Task: estimate the HSE06-D3//r²SCAN+rVV10 result for SiMe(OMe)3 adsorbed on hydroxylated α-Al2O3(0001), with 15.3 bridging OH per nm² (coverage 0.73 per nm², intact) (remark: not checked against measurements).
Answer: adsorption energy, negative when adsorption is favourable -0.94 eV

Q: What does B2GP-PLYP-D3(BJ)//ωB97X-D3(BJ) give for the gas-phase dissociative ionization e⁻ + PMe2(SMe) → PMe2 + SMe⁺ + 2 e⁻ (remark: not checked against measurements)?
A: The thermochemical onset at 0 K is 11.92 eV.

Q: What does r²SCAN+rVV10 give for wurtzite Al0.67Sc0.33N with Y on 16.7% of the cation sites ((0001) film at -3% biaxial strain, one quasi-random Al24Sc16Y8N48 cell) (remark: this method missed its lab check)?
A: The electromechanical coupling coefficient k_t² is 13.7 %.

Q: What does GGA-PBEsol give for Ca5Ge3 (I4/mcm) (r2SCAN structure) (remark: the structure isn't fully relaxed)?
A: The ballistic conductance per unit area across the (001) plane is 0.0701 ×10¹⁵ S/m², the ballistic conductance per unit area across the (100) plane is 0.0667 ×10¹⁵ S/m², the ballistic conductance per unit area across the (110) plane is 0.0703 ×10¹⁵ S/m², the ballistic conductance per unit area across the (101) plane is 0.0690 ×10¹⁵ S/m² and the ballistic conductance per unit area across the (111) plane is 0.0703 ×10¹⁵ S/m².

Task: estimate the r²SCAN result for an O atom (bonded to 3 In; 2.87 Å from the defect) at interstitial H (charge +1; as a hydroxyl; nearest metals In at 2.6 Å, In at 2.7 Å, In at 2.8 Å, In at 2.9 Å and In at 3.1 Å) in non-crystalline In2O3 (remark: not checked against measurements; a learned potential made the glass; without the cell's charged background, about 0.2 eV higher per unit of positive charge; with the core hole its sign may differ).
Answer: O 1s BE shift (initial state only) vs. mean O BE of the defect-free film 0.13 eV and defect-induced initial-state shift in the O 1s binding energy of the same atom 0.21 eV

Q: What does r²SCAN ΔSCF give for an In atom (with a share of the trapped electrons; neighbours O at 2.11, 2.21, 2.30 and 2.38 Å; nearest metal Zn at 2.86 Å; 1.42 Å from the defect) at an O vacancy holding one H (charge -1; as H on metal; the missing O was bonded to 1 In and 3 Zn; nearest metals In at 1.4 Å, Zn at 1.8 Å, Zn at 2.1 Å, Zn at 2.7 Å and Zn at 3.3 Å) in amorphous ternary oxide containing indium and zinc in a mole ratio of 1 to 3 (remark: not checked against measurements; a learned potential made the glass; it may ionize in a larger cell; metals trap two of the electrons, and in HSE06 such forms are almost never as stable as charge +1; without the cell's charged background, about 0.2 eV higher per unit of positive charge)?
A: The EB(In 3d) − ⟨EB(In 3d, defect-free film)⟩ is -0.54 eV.

Q: What does rev-vdW-DF2 give for the band of the antisymmetric P-H stretch of PH2 bonded to Si (one mode per cell) at the reacting site after the step PH3(g) → PH2* + H* (at two neighbouring top atoms (bare Si and bare Si)) on Si(111) slab with H atoms on the remaining surface sites (1.2 nm² cell) (remark: the product may have lower forms)?
A: The band position (harmonic approximation) is 2284 cm-1.

Q: What does r²SCAN give for an In atom (with a share of the trapped electrons; neighbours O at 2.06, 2.10, 2.20 and 2.35 Å; nearest metal Ga at 2.63 Å; 2.16 Å from the defect) at an O vacancy (charge 0; the missing O was bonded to 1 In and 2 Ga; nearest metals Ga at 1.9 Å, In at 2.2 Å, Ga at 3.0 Å, In at 3.0 Å and Zn at 3.5 Å) in non-crystalline InGaZnO4 (remark: a learned potential made the glass; includes a lasting rearrangement of the glass)?
A: The increase in s-electron count within the atomic sphere relative to the same atom without the defect is 0.12.

Q: What does GGA-PBEsol give for Hf0.5Zr0.5O2 (polar orthorhombic Pca2₁) doped with Fe on 12.5% of the cation sublattice and charge-balanced by vacancies on 3.12% of O sites (stress-free, one quasi-random Hf14Zr14Fe4O62 cell, uniform polarization reversal with the polar and spacer layers swapping roles) (remark: not checked against measurements; an electronic state is unsure)?
A: The energy barrier to polarisation reversal, ΔEb is 67.6 meV per formula unit, the total energy change on polarization reversal with the dopant configuration frozen is 42.8 meV per formula unit and the ferroelectric polarization Ps along c, half of the total reversal 2P_s is 45.3 μC/cm2.

Task: estimate the transition-state theory on optB88-vdW//r²SCAN+rVV10 result for the reaction Ru(EtCp)(dmpd) → Ru(EtCp)* + dmpd* (Ru(EtCp)(dmpd) = (2,4-dimethylpentadienyl)(ethylcyclopentadienyl)ruthenium) at a full inhibitor layer of ethanol (bound by EtOH → C2H5O* + ½ H2; 6.7 per nm²) on TiN (100), bare (1.78 nm² cell, gas at 10 Pa) (remark: not checked against measurements; a surface atom is drawn up, over an unknown barrier; from a constrained structure, not a true saddle; the final products' energy is unknown; with estimated vibrations).
Answer: log10 of the net rate per site in s⁻¹ at 150 °C, ignoring competing reactions -80.0, log10 of the net rate per site in s⁻¹ at 250 °C, ignoring competing reactions -65.0 and log10 of the net rate per site in s⁻¹ at 350 °C, ignoring competing reactions -54.8

Task: estimate the HSE06 result for Sr on Si's site in 3C-SiC (F-43m).
Answer: maximum stable charge state 2 e

Task: estimate the HSE06 result for an O vacancy with added 2 H near the interface of amorphous SiO2 on amorphous InGaZnO4 (model 2) (2.3 Å into the amorphous InGaZnO4 from interface 1) (remark: one site in one model; the defect moves or rebonds away from this site; an unsure charge correction; a lower structure may be missing; not checked against measurements).
Answer: E_bind(2 H) referenced to free atoms, positive for binding, q = +2 for both initial and final states 3.85 eV

Q: What does HSE06 give for H at an interstitial site in amorphous In-Ga-Zn oxide (In:Ga:Zn = 2:1:3 at. ratio) (remark: a learned potential made the glass; not checked against measurements; some of its traps are shallow in r2SCAN, and may ionise in a larger cell)?
A: The σ[E(OH + 2 adjacent trapped e⁻) − E(hydride)] across sites for q = -1 is 0.46 eV.

Task: estimate the PBEsol with a finer k-mesh on r²SCAN+rVV10 geometries result for a wurtzite Al0.67Sc0.33N(0001) thin-film capacitor with its top and bottom Rh(110) electrodes shorted together (8 cation planes thick, ordered alloy with zigzag chains of the rarer cation, fcc Rh strained to fit the film, abrupt single-domain model) (remark: the same calculation in HSE06 missed its lab check; the electrode is strained by up to 5.0%).
Answer: φBn at the interface where P points from the electrode into the film 1.60 eV, Φn (P pointing toward the interface) 0.77 eV, Schottky barrier for holes ΦBp (P away from the contact) 0.96 eV and hole Schottky barrier height with polarization pointing toward the interface 1.79 eV

Q: What does LAK on r²SCAN geometries give for an O atom (neighbours Zn at 1.88 Å (which has 3 O), Zn at 2.02 Å (4 O), In at 2.18 Å (5 O), Zn at 2.19 Å (4 O); 2.6 Å from the defect) at an O vacancy (charge +1; the missing O was bonded to 2 In and 2 Zn; nearest metals In at 2.0 Å, Zn at 2.0 Å, In at 2.5 Å, Zn at 2.6 Å and Zn at 3.5 Å) in amorphous In-Ga-Zn oxide (In:Ga:Zn = 1:1:2) (remark: not checked against measurements; a learned potential made the glass; this form is never the stable one in HSE06)?
A: The isotropic component of the ¹⁷O hyperfine tensor is -24.3 MHz, the ¹⁷O hyperfine tensor eigenvalue closest to zero is -16.7 MHz, the oxygen-17 principal hyperfine parameter A of intermediate magnitude is -16.8 MHz and the ¹⁷O hyperfine coupling Azz (largest-magnitude principal value) is -39.5 MHz.

Task: estimate the r²SCAN on HSE06 geometries result for the complex formed by an O vacancy defect and a N atom occupying an O lattice site in o-HfO2 (Pca21) (charge 0, spin 1/2, on the O site with 3 Hf at a mean 2.10 Å and the O site with 4 Hf at a mean 2.18 Å, about C1 symmetry, nucleus: N with 4 Hf at 2.07 to 2.21 Å, part of the defect, 4.47 Å from the atom with the most spin) (remark: the electron may be partly the host's own).
Answer: Voronoi atomic spin population ρ 0.064 electrons

Q: What does HSE06 give for a Mo atom occupying a Zr lattice site in monoclinic ZrO2 (P21/c) (net spin 0 μB at charge +2 and 1 μB at charge +1) (remark: such barriers missed their lab check, and real ones can be far lower)?
A: The electron capture barrier Eb (classical, CCD, initial charge state q = +2) is 1.19 eV and the non-radiative electron-capture barrier by Marcus theory, starting from charge state +2 is 1.33 eV.

Task: estimate the r²SCAN+rVV10 result for the reaction N-H* + Ru(acac)3 → N-Ru(acac)2* + Hacac (Ru(acac)3 = tris(acetylacetonato)ruthenium) at a full inhibitor layer of acetic acid (bound by AcOH + NH2* → C2H3O2* + NH3; 4.3 per nm²) on a-Si3N4 surface bearing 4.3 NH2 groups and 4.3 NH groups per nm² (1.16 nm² cell) (remark: not checked against measurements; crowded by its periodic images; from a constrained structure, not a true saddle; its edge-sharing tetrahedra may be unusually reactive; one patch of a glass that a learned potential made; the slab has a lower form).
Answer: activation barrier from the adsorbed state 3.81 eV

Q: What does r²SCAN on r²SCAN+rVV10 geometries give for an O atom (in O3; bonded to O, and to C of the surface) of reacted O3 (turned into CH3O3 (with CH3 from the slab, on Si)) on α-cristobalite SiO2(101) with 4.9 Si-CH3 per nm² (coverage 0.61 per nm²) (remark: other products may be lower)?
A: The atoms-in-molecules (AIM) charge on O in the ground state is -0.55 e.

Task: estimate the r²SCAN+rVV10 result for pseudomorphic Al on Ta(100) (2 monolayers).
Answer: work function (WF) 4.57 eV, minimum first-layer–substrate Ta distance 2.78 Å, net atomic charge from Bader analysis, per first-layer atom 0.14 e and magnitude of the Hirshfeld spin moment per top-layer atom 0.00 μB

Q: What does ωB97X-D3(BJ) give for gaseous YH(OMe)2⁻ (doublet, anion of: hydridodimethoxoyttrium)?
A: The center-to-ligand Y-H separation is 2.070 Å, the center-to-ligand Y-O separation is 2.049 Å, the hydrogen–yttrium–oxygen angle is 108 degrees and the angle O-Y-O is 112 degrees.

Task: estimate the r²SCAN on r²SCAN+rVV10 geometries result for an F atom (in C5HF6O2, which has no bond to the surface; bonded to C; one of 6 alike) of reacted hexafluoroacetylacetone (enol) (split into C5HF6O2 (with no bond to the surface) and H (on N)) on AlN(0001) with 0.75 ML NH2 and 0.25 ML NH3 together capping every top Al atom (coverage 1.00 per nm²) (remark: the slab has an unscreened polarization field; other products may be lower).
Answer: atoms-in-molecules (AIM) charge on F in the ground state -0.67 e, final-state partial charge on F from Bader analysis, including the charge of the core hole 0.07 e, change in adsorbate Bader electron population from the ground state to the core-hole state (overestimates electron transfer) 0.05 and spread of initial-state F 1s binding-energy shifts over like sites (maximum minus minimum) 0.18 eV

Q: What does r²SCAN-D4//ωB97X-D3(BJ) give for the protonolysis reaction MoF6(g) + N2H4(g) → Mo(NH2NH)F5(g) + HF(g) (remark: the same calculation in ωB97M-V missed its lab check on activation energies)?
A: The enthalpic barrier at 298 K from infinitely separated reactants along the singlet reaction path is 12.9 kJ mol⁻¹.

Q: What does r²SCAN+rVV10//rev-vdW-DF2 give for the reaction SiCl4* → SiCl3* + Cl* on Si-terminated tetragonal MoSi2(112) precovered with 7.3 N per nm² (1.24 nm² cell) (remark: not checked against measurements; the surface itself rearranges; the layer rearranges into a lower form than its reference; the layer has a lower arrangement that the search missed; may include a further rebuilding of the surface)?
A: The ΔrE for separately adsorbed species is -0.87 eV.

Q: What does r²SCAN+rVV10 give for MeOH adsorbed on Ge(100)-(2×1), with one OH and one H on each dimer, and every OH on the same side of the row (coverage 0.78 per nm², intact)?
A: The surface deformation energy is 0.06 eV, the adsorbate deformation energy is 0.01 eV, the adsorbate-surface interaction energy relative to the deformed fragments is -0.85 eV, the nonlocal dispersion contribution to the adsorption energy is -0.16 eV, the adsorption ΔZPE is 0.06 eV and the harmonic wavenumber of the highest-frequency adsorbate mode is 3480 cm-1.

Q: What does LC-ωPBE-D3(BJ)/SMD//B3LYP-D4 give for Ga–As bond oxidation in Ga(OH)2(H2O)-AsH2 (GaAs cluster model) by aqueous H2O2 (3 further explicit waters, etchant at 1 mol/L, multistep oxidation) (remark: this method missed its lab check; includes the metal's uptake of water; the metal may hold too few waters)?
A: The ΔG of the product complex vs. separated reactants (25 °C) is -315.6 kJ mol⁻¹.

Q: What does rev-vdW-DF2 give for the reaction of adsorbed cyclo[CCHCH(O)CH2CH2CH] with adsorbed O to adsorbed cyclo[CCCH2CH2CH(O)CH] and OH on Ru(0001) (remark: this method missed its lab check)?
A: The ETS − EIS, with the reactants adsorbed separately as the initial state is 1.42 eV.

Task: estimate the HSE06 on r²SCAN geometries result for Si (Fd-3m) with In on 1.85% of the Si sites (9.2×10²⁰ cm⁻³) (periodic array of neutral dopants, at the undoped r2SCAN lattice, no spin-orbit coupling) (remark: not checked against measurements).
Answer: calculated Eg (undoped host) 1.149 eV

Task: estimate the vdW-DF2 result for HfCl4 adsorbed on the clean Al(111) surface (coverage 0.91 per nm², intact).
Answer: d_min(Hf_ads-Al_surf) 2.98 Å

Q: What does LAK on r²SCAN geometries give for a Zn atom (bonded to 4 O; 2.86 Å from the defect) at interstitial H (charge +1; as a hydroxyl; nearest metals Zn at 2.5 Å, Zn at 2.5 Å, Zn at 2.5 Å, Zn at 2.9 Å and Ga at 2.9 Å) in amorphous ternary oxide containing gallium and zinc in a mole ratio of 1 to 2 (remark: such values missed their lab check; a learned potential made the glass)?
A: The ⁶⁷Zn quadrupole coupling constant (C_Q) is 12.6 MHz.

Q: What does r²SCAN+rVV10 give for AlMe3 adsorbed on GaN(0001), with three F for every four top Ga atoms (coverage 0.95 per nm², reacted: split into AlC2H6 (on F and Ga) and CH3 (on Ga), 1 Al-C bond opened) (remark: not checked against measurements; the slab has an unscreened polarization field; counts from the monomer, though the vapour can be largely dimers; other products may be lower)?
A: The reactive adsorption energy from the gas (negative if exothermic) is -4.74 eV.

Task: estimate the B3LYP-D4/C-PCM result for aqueous-phase Ge–H bond breaking induced by HF2⁻ in the Ge(SiH3)F2–H cluster representing SiGe (3 further explicit waters, etchant at 1 mol/L, associative path) (remark: this method missed its lab check; ωB97M-V's barriers for Ge and SiGe are far above those from measured etch rates).
Answer: G(top) − G(bottom) at 25 °C for the two points that set the ωB97M-V barrier 117.1 kJ mol⁻¹